Computed values

Formula, Space group, Case, Theory, Remark, Formation energy [eV]
HfTiNi2Ge4, P4mm, "neutral Ni antisite on the Hf site, pure-element reservoirs, 32-atom supercell", MACE-MPA-0 (machine-learned potential), -, 2.78
HfZrTaS6, P312, "neutral native Ta interstitial, pure-element reservoirs, 27-atom supercell", HSE06+D3(BJ), doubtful: it includes the strain energy of another functional's geometry, -0.78